When the etch step *SnF + *O + HF(g) + H2O(g) → *SnF-F + *O-H + H2O(g), where F is shared with Sn and Sn (HF splitting its H-F bond over SnF and O, with H2O as the proton's relay) on fluorinated rutile SnO2(110) surface with 4.7 terminal and 4.7 bridging F atoms per nm² (1.29 nm² surface cell) is calculated with ωB97M-V//r2SCAN+rVV10 (remark: not checked against measurements; other bonds change too; sensitive to the slab's thickness), the lowest reaction energy found among the sites, separated reactants to separated products is 1.13 eV.
When the reaction O-In(NMe2)2* + NH3 → O-In(NH2)(NMe2)* + HNMe2 (co-reactant's ligand exchange; following O-H* + In(NMe2)3 → O-In(NMe2)2* + HNMe2; the grafted In is bonded to one O and one OH of the surface) on OH-terminated α-cristobalite SiO2(101) with 4.9 OH nm⁻² as single silanols (1.63 nm² supercell) is calculated with HSE06-D3(BJ)//r2SCAN+rVV10 (remark: r2SCAN+rVV10 missed its lab check on barriers; a barrierless path may exist; a higher saddle may lie on the way; a lower path may exist; the path ends above the lowest product, and the step's own rise may be far lower; the saddle covers only a later part of the step; the starting surface has a lower form), the effective barrier with desorption included (largest climb from any state to a later one along the reaction path) is 1.42 eV.
We ran RPBE//r2SCAN+rVV10 on the ligand transfer F* + CCl4 → Cl* + CFCl3, which hands Cl to a top Hf atom (originally bonded to 5 F and 3 O) on fluorinated monoclinic HfO2(-111), with 18.3 F per nm² (1.31 nm² cell) (remark: r2SCAN+rVV10 missed its lab check on barriers; a lower path may exist; other bonds change too; the product has a lower form; the starting site has a lower form; the surface is metastable, as it has a lower form) and found that its overall activation energy with desorption included, taken as the largest climb from any state to a later one is 1.99 eV.
When Ca on Al's site next to Si on Al's site in wurtzite AlN (P63mc) (charge +1, spin 1/2, about C1 symmetry, nucleus: Al with 4 N at 1.86 to 1.90 Å, 1.9 Å from the atom with the most spin, the lower in isotropic coupling's size of 2 such) is calculated with r2SCAN on HSE06 geometries (remark: the isotropic part lacks core polarization), the ²⁷Al Fermi contact coupling A_iso is -25.9 MHz and the ²⁷Al anisotropic hyperfine constant b (A∥ = a + 2b) is 0.53 MHz.
We ran harmonic transition-state theory on rev-vdW-DF2 on decomposition of surface-bound Mo(cyclo-CCHCHCHCH)(CO)2(NO) to adsorbed Mo(CO)2(NO) and adsorbed cyclo-CCHCHCHCH on molybdenum (110) (remark: this method missed its lab check on barriers; the barrier may be far too high, as the path may not begin at the reactant's lowest pose) and found that its log10(k_rev/s⁻¹) at 300 °C, per site at unit coverages is 1.8.
We ran HSE06 on r2SCAN+rVV10 geometries on cation-codoped polar orthorhombic Hf0.5Zr0.5O2 containing Si (3.12% of cation sites) and Ce (3.12% of cation sites) (zero stress, one Hf15Zr15SiCeO64 SQS supercell, best unconstrained minimum-energy path found for switching 32 f.u.) (remark: not checked against measurements) and found that its transition-state energy for polarization switching, relative to the initial polar state is 10.3 meV per formula unit.
When the ligand transfer Cl* + HCOOH → HCOO* + HCl, which hands HCOO to a top Ga atom (originally bonded to 3 N and 2 Cl) on GaN(0001), with three Cl for every four top Ga atoms (1.05 nm² cell) is calculated with HSE06-D3(BJ)//r2SCAN+rVV10 (remark: r2SCAN+rVV10 missed its lab check on barriers; a higher saddle may lie on the way; the polar slab has an unscreened field), the reaction barrier with respect to the adsorbed reactant is 1.34 eV and the relative energy of the transition state, with the separated reactants as zero is 0.58 eV.
We ran r2SCAN+rVV10 on B on Te's site in rhombohedral Bi2Te3 (R-3m) (on the 6c site with 3 Bi + 2 Te neighbours at a mean 3.36 Å) and found that its unpaired-electron count n_unp at a net charge of +5 is 0.0, its unpaired-electron count n_unp at a net charge of +4 is 1 and its local magnetic moment on the B atom in charge state +4, within its PAW sphere is 0.03 Bohr magnetons.
We ran HSE06 hybrid DFT on In_P in single-layer phosphorene without substrate (remark: a charge is only barely stable) and found that its stable charge state at midgap Fermi level is 0.00 e, its highest accessible stable charge state q is 0.00 e and its minimum stable defect charge q_min is -1 e.
When O3 adsorbed on Ru(10-15) precovered with 1.2 dmpd per nm² (1.69 nm² cell, dmpd: 2,4-dimethylpentadienyl) is calculated with rev-vdW-DF2 (remark: an adsorbed state may be short-lived; it may split as it lands), the nearest-neighbour O_ads–Ru_surf distance is 1.92 Å and the O–O bond length in the adsorbate is 1.43 Å.
We ran PBEsol on HSE06 geometries on Tc on In's site in bixbyite In2O3 (Ia-3) (charge +3, spin 1/2, on the In site with 6 O at a mean 2.19 Å, about C2 symmetry, nucleus: In with 6 O at 2.10 to 2.39 Å, 3.92 Å from the atom with the most spin, mean of 2 alike) (remark: the sign means little, as η is near 1) and found that its quadrupolar coupling constant CQ of ¹¹⁵In is -169 MHz.
We ran LAK on r2SCAN geometries on an O atom (bonded to 1 In and 3 Ga at 1.90 to 2.19 Å) in indium gallium oxide (amorphous, 2 In per 1 Ga) (quenched structure 7, no defects) (remark: such values missed their lab check; a learned potential made the glass) and found that its ¹⁷O quadrupole coupling C_Q (eQV_zz/h) is 1.90 MHz.
We ran RPBE//rev-vdW-DF2 on the reaction 5 Ti(CH3CH(CH3)O)4(g) + 6 Si2Cl6(g) → Ti5Si3(s) + 9 SiCl4(g) + 20 CH3C(CH3)O(g) + 10 H2(g) (remark: this method missed its lab check, putting depositions too far uphill) and found that its ΔE_elec of reaction is 23.06 eV, its reaction free energy ΔG(T = 200 °C, pi = 1 bar for each gas) is -0.82 eV, its reaction free energy ΔG(T = 300 °C, pi = 1 bar for each gas) is -5.02 eV and its reaction free energy ΔG(T = 400 °C, pi = 1 bar for each gas) is -9.20 eV.
We ran r2SCAN+rVV10 on a C atom (in C6H17N2Si; bonded to 3 H and N; C-N 1.50 Å; one of 3 alike) of reacted SiMe2(NMe2)2 (split into C6H17N2Si (on N and Si) and H (on N)) on bare β-Si3N4(0001) (coverage 0.67 per nm²) (remark: the surface is metastable, as it has a lower form; other products may be lower) and found that its bond length d(C-H) is 1.09 Å and its vertical offset Δz from the highest non-H atom of the pre-adsorption surface is 2.4 Å.
We ran rev-vdW-DF2 on an ordered monolayer of the alcohol C10H5F17O (R-OH → RO* + ½ H2, R = 1H,1H,2H,2H-perfluorodecyl) on (111) face of bare platinum (3 molecules/nm², 1 per cell) (remark: not checked against measurements) and found that its monolayer formation energy per molecule from the uncoated substrate and the vapor (negative values favorable) is -0.16 eV, its monolayer formation energy per unit area from the uncoated surface and the gas (negative if favourable) is -0.5 eV/nm² and its φ (uncoated substrate) is 5.98 eV.
When potassium incorporated on the zinc sublattice in wurtzite ZnO (charge state -1) is calculated with HSE06 hybrid DFT, the on-site IFC of K (softest axis) is 6.9 eV/Å², the middle eigenvalue of the on-site force-constant matrix of K is 7.3 eV/Å² and the maximum principal value of the onsite force-constant tensor Φii of the potassium atom is 7.3 eV/Å².
When the sulfur interstitial in tantalum nitride TaN (P-62m) (most stable configuration, S chemical potential from H2S (reactant) and H2 (product)) is calculated with r2SCAN+rVV10 on rescaled r2SCAN geometries (remark: not checked against measurements; the small cell strains the interstitial, raising its energy), the E_sol (no ZPE) is 4.51 eV and the dissolution energy with r2SCAN zero-point correction is 4.46 eV.
We ran PBEsol on HSE06 geometries on aluminum incorporated on the silicon sublattice next to scandium incorporated on the silicon sublattice in 4H-SiC (4H polytype, charge -1, spin 1/2, on the hexagonal site of Si and the quasi-cubic site of Si, about Cs symmetry, nucleus: Si with 4 C at 1.87 to 1.89 Å, 4.5 Å from the atom with the most spin, mean of 2 alike) and found that its atomic spin population (Voronoi partitioning) is 0.009 electrons.
When the silicon impurity atom on the (111) facet of Al (Fm-3m) (Si substituting for a surface-layer Al atom at the foot of the close-packed B-type step (triangular microfacet) on unreconstructed vicinal (332), terrace width 13.1 Å, one Si per 8.5 Å of step) is calculated with DFT (PBEsol), the height relative to the unrelaxed step edge is -2.33 Å, the Δx from the unrelaxed step edge (+x towards the lower terrace) is 0.89 Å and the nearest Si–Al separation is 2.76 Å.
When atomic oxygen adsorbed on iridium (211) with fluorine preadsorbed at 12.8 atoms/nm² (surface cell area 1.09 nm²) is calculated with rev-vdW-DF2 (remark: the layer rearranges into a higher form than its reference, and a lower one may exist), the net atoms-in-molecules (AIM) charge of the adsorbate is -0.65 e, the ΔΦ_ads is 0.09 eV and the maximum harmonic vibrational wavenumber of the adsorbate is 574 1/cm.
We ran r2SCAN+rVV10 on a neutral Ga atom on Si's site in H-terminated Si(110) (1.25 nm² supercell) and found that its mean length of the Ga atom's bonds to the host (in the top atomic layer) is 2.42 Å, its mean length of the Ga atom's bonds to the host (in the second atomic layer) is 2.40 Å, its mean length of the Ga atom's bonds to the host (in the third atomic layer) is 2.38 Å, its mean length of the Ga atom's bonds to the host (in the fourth atomic layer) is 2.38 Å, its mean length of the Ga atom's bonds to the host (in the sixth atomic layer) is 2.38 Å and its mean length of the Ga atom's bonds to the host (in the top atomic layer, without that site's H) is 2.36 Å.
When the reaction Zr(dmae)* + 3 F* → Zr vacancy + ZrF3(dmae)(g) (dmae = 2-dimethylaminoethoxide) at a top Zr atom (originally bonded to 6 F; already out on the surface, 6.4 Å from its lattice site) on fluorinated m-ZrO2(-111) with 18.0 F/nm² (rebuilt surface geometry, in-plane cell area 1.33 nm²) is calculated with RPBE//r2SCAN+rVV10 (remark: not checked against measurements; the surface has many rebuilt forms, and lower ones may exist; the surface is metastable, as it has a lower form), the desorption energy of the etching product is 0.17 eV.
When antipolar orthorhombic (Pbca) Hf0.5Zr0.5O2 with Ce on 12.5% of the cation sites (clamped to the polar phase's (001) plane at -2% biaxial strain, in its own lowest orientation, one quasi-random Hf14Zr14Ce4O64 cell) is calculated with HSE06 on r2SCAN+rVV10 geometries (remark: not checked against measurements), the highest occupied level relative to that of the polar Pca2_1 film, aligned at the anions is -0.16 eV and the ΔEC relative to the polar Pca21 film (aligned at the anions) is -0.15 eV.
When cubic BN (F-43m) with Cd on 6.25% of the B sites (5.3×10²¹ cm⁻³) (periodic array of neutral dopants, at the undoped r2SCAN lattice, no spin-orbit coupling) is calculated with LAK on r2SCAN geometries (remark: not checked against measurements; its carriers are neither clearly free nor bound), the doping-induced conduction band edge shift (aligned at the host cores) is 0.280 eV, the retained spectral weight at the conduction band minimum (CBM) is 86 %, the Cd share of the CB edge is 13 % and the spin splitting at the bottom of the conduction band (E_minority − E_majority) is 0.012 eV.
When Ga_Si near the Si3N4/Al0.25Ga0.75N heterointerface on the polar faces (0.8 Å into the amorphous Si3N4 from interface 2, the N face, (000-1), of Al0.25Ga0.75N against Si3N4, at a site bonded to 4 N) is calculated with HSE06 hybrid DFT (remark: one site in one model; this method missed its lab check), the optical (vertical) defect level for charge 0 → -1, referenced to the valence band edge of Al0.25Ga0.75N is 1.99 eV, the E_rel (q: 0 → -1, after the vertical transition) is 0.96 eV and the mass-weighted distortion ΔQ (0/-1) is 2.0 amu^½ Å.
When the band of the rock of CH3 bonded to N (mixed with the rock of CH3 bonded to C; the lower in wavenumber of 2 such; 4 modes per cell) at the reacting site after the step Hf(NEtMe)4 → Hf(NEtMe)3* + NEtMe* on pristine Ge(100) in the p(2×2) asymmetric-dimer structure (cell area 1.3 nm²) is calculated with r2SCAN+rVV10 (remark: not checked against measurements; the product may have lower forms), the IR intensity per cell with the field normal to the surface is 1.1 km/mol.
When 2-atom Sn nucleus on H-terminated Si(111) (1 H per top Si) (lowest-energy geometry found, no chemical reaction with the support) is calculated with DFT (PBEsol) (remark: the same calculation in r2SCAN+rVV10 missed its lab check; the intact adatom is only metastable; rests on an intact structure that is metastable against reacting with the surface), the binding energy per atom relative to isolated adatoms (positive = bound) is 0.80 eV and the adatom detachment energy (one atom, final state an isolated adatom) is 1.61 eV.
We ran r2SCAN+rVV10//rev-vdW-DF2 on atomic hydrogen bound to Rh(211) in the presence of 2.2 preadsorbed acac ligands per nm² (1.78 nm² cell, acac: acetylacetonate) (remark: the same calculation in rev-vdW-DF2 missed its lab check on clean surfaces; the slab's lower magnetic state isn't used; the clean surface's cell may differ in width) and found that its change in adsorbate binding energy from the clean surface (positive = weakened, negative = strengthened) is 0.16 eV.
When the silver interstitial in cubic BAs is calculated with r2SCAN with HSE06 band edges + a hydrogenic model with r2SCAN's band mass (remark: a lower state may be missing; less sure for a partly filled d or f shell), the trap level Et − Ev (+/0) is 1.78 eV and the donor ionization energy (+/0) is 0.05 eV.
We ran r2SCAN meta-GGA on aluminum incorporated on the zirconium sublattice next to nitrogen incorporated on the oxygen sublattice in monoclinic ZrO2 (charge +3, at a 3-fold site of O, C1 symmetry, local vibrational mode: the 2nd highest of 2, an asymmetric O-N-O stretch) (remark: its lab check passed, but had no case like this) and found that its ω_harm is 981 1/cm, its harmonic vibrational frequency (72-site supercell, single k-point) is 991 1/cm, its harmonic wavenumber after ¹⁴N → ¹⁵N isotopic substitution at the defect N atom is 961 1/cm and its harmonic vibrational frequency with ¹⁸O substituted for ¹⁶O at an O site 1.36 Å from the defect N atom is 967 1/cm.
When one Co atom adsorbed on two Mo monolayers grown pseudomorphically on Ta(110) is calculated with transition-state theory on PBEsol with r2SCAN+rVV10's prefactor (remark: not checked against measurements; the added element's arrangement is assumed), the k_hop per path along the easiest direction (T = 25 °C) is 28000 s⁻¹, the k_hop per path along the easiest direction (T = 100 °C) is 1.1e+06 s⁻¹, the k_hop per path along the easiest direction (T = 250 °C) is 6.8e+07 s⁻¹ and the k_hop per path along the easiest direction (T = 400 °C) is 6.8e+08 s⁻¹.
When the splitting of surface-bound SiBr2Cl into surface-bound SiBr2 and one chlorine adatom on the molybdenum/silicon-terminated (110) face of tetragonal MoSi2 is calculated with optB88-vdW//rev-vdW-DF2 (remark: the same calculation in rev-vdW-DF2 missed its lab check; the saddle has no imaginary mode on a rigid slab), the energy barrier for the surface reaction from the adsorbed initial state is 0.28 eV.